## Sr₂SeBr₂, 2D form
r2SCAN results
ionization potential: 7.00 eV

## cesium silver gold telluride (Cs₂AgAuTe₂) (P6̄m2), (112̄0) surface plane, t_film = 7.1 Å
LDA results
ionization potential: 4.00 eV

## calcium zinc oxide (Ca₂ZnO₃) (Immm), (010) surface plane, t_film = 14.0 Å
PBEsol results
ionization potential: 4.30 eV

## LaSO(110) surface (Cmce), t_film = 8.0 Å
r2SCAN results
ionization potential: 3.94 eV

## magnesium mercury selenide (MgHgSe₂) (Cm), (010) surface plane, t_film = 8.6 Å
r2SCAN results
ionization potential: 6.11 eV

## lead cadmium tin sulfide (Pb₂CdSn₂S₅) (R3̄m), (112̄0) surface plane, t_film = 8.1 Å
HSE06 results
ionization potential: 4.97 eV

## Sn₂BiSbSe₅(010) surface (Cm), t_film = 11.7 Å
HSE06 results
ionization potential: 4.88 eV

## Cd4SSe2Te (I-42m), (100) surface, 12.2 Å film
HSE06 results
remark: doubtful: the cell's symmetry or starting geometry may have kept it from a lower structure
ionization potential: 5.04 eV